| Crystal | Space group | System | Method | Remark | Isotropic HFC a_iso for cobalt-59 [MHz] | Anisotropic ⁵⁹Co hyperfine parameter b (A∥ = a + 2b) [MHz] |
|---|---|---|---|---|---|---|
| zinc-blende BN | - | point defect Co_B, charge 0, spin 1, about Cs symmetry, nucleus: Co with 4 N at 1.77 to 1.79 Å, part of the defect and with the most spin | DD-PBE0 on HSE06 geometries | transition-metal guests' couplings missed their lab check; the orbital term is left out, and may be large | -90.8 | 54.7 |
| Si | - | point defect Coᵢ, charge 0, spin 1/2, about D3d symmetry, nucleus: Co with 6 Si at 2.33 Å, part of the defect and with the most spin | DD-PBE0 on HSE06 geometries | transition-metal guests' couplings missed their lab check; not HSE06's ground state; the orbital term is left out, and may be large | 203 | 137 |
| GaAs | - | point defect Co_Ga, charge -1, spin 3/2, about Td symmetry, nucleus: Co with 4 As at 2.42 Å, part of the defect and with the most spin | r2SCAN on HSE06 geometries | transition-metal guests' couplings missed their lab check; the orbital term is left out, and may be large; in a test radical the isotropic part was over 25% off the all-electron value | -54.0 | 0.00 |
| ordered Hf₀.₅Zr₀.₅O₂ | No. 7 | point defect Co_Hf, polar orthorhombic phase, Hf and Zr in alternate (001) planes, charge 0, spin 5/2, about C1 symmetry, nucleus: Co with 6 O at 1.96 to 2.09 Å, part of the defect and with the most spin | r2SCAN on HSE06 geometries | transition-metal guests' couplings missed their lab check; a lower, rearranged state exists; the orbital term is left out, and may be large; in a test radical the isotropic part was over 25% off the all-electron value | -125 | 23.6 |
| diamond-cubic Ge | Fd-3m | Co on Ge's site, at the measured lattice, charge 0, spin 1/2, about C3v symmetry, nucleus: Co with 4 Ge at 2.35 to 2.38 Å, part of the defect and with the most spin | DD-PBE0 on HSE06 geometries | transition-metal guests' couplings missed their lab check; may be spin-contaminated; the orbital term is left out, and may be large | -78.7 | 63.5 |